Simulation summary

[RPBE] Cl substituting for Ir at the Σ5 (310)[001] symmetric tilt grain boundary in CsCl-type IrAl, one solute atom per 0.85 nm² (remark: not checked against measurements): E_seg at the most stable segregation site, relative to a substitutional site in bulk IrAl (negative if bound) = -1.94 eV